DFT results

amorphous InGaZnO4, In atom (neighbours O at 2.13, 2.16, 2.17, 2.23, 2.26 and 2.36 Å; nearest metal Zn at 3.14 Å; 3.94 Å from the defect) at an O vacancy (charge +1; the missing O was bonded to 2 Ga and 1 Zn; nearest metals Ga at 1.7 Å, Ga at 1.8 Å, Zn at 2.0 Å, In at 3.7 Å and Zn at 3.8 Å) by DFT-r2SCAN (remark: a learned potential made the glass; this form is never the stable one in HSE06) => integrated s spin density within the atom's PAW sphere 0.009 electrons, p spin population ρp inside the atom's PAW sphere 0.006 electrons, l = 2 spin population in the atom's PAW augmentation sphere 0.003 electrons